Calculated properties

formula & method & result \\
\hline
Au (001)/Si-terminated RuSi (111) (caesium chloride type) stack & r2SCAN+rVV10 & reversible work per unit area to separate the interface into two free surfaces 2.50 J m⁻²; W$_{ad}$ (capped at 2γ_metal) 2.50 J m⁻²; film–substrate separation 1.81 Å \\
P21/c PrCuS2(001) on P-3m1 SrZn2As2(0001) & r2SCAN+rVV10 & work per unit area to separate the interface into two free surfaces 0.57 J m⁻²; shortest interfacial contact distance 2.35 Å; interface dipole 0.10 eV \\